Simulation summary

Calculations on Mg on Hf's site next to Ta on Hf's site in HfO2 [Pca21] (charge -2, spin 1/2, about C1 symmetry, nucleus: Hf with 7 O at 2.05 to 2.25 Å, 3.56 Å from the atom with the most spin) with r2SCAN on HSE06 geometries (remark: the electron may be partly the host's own) yield a net spin on the atom (in its Voronoi cell) of 0.004 electrons.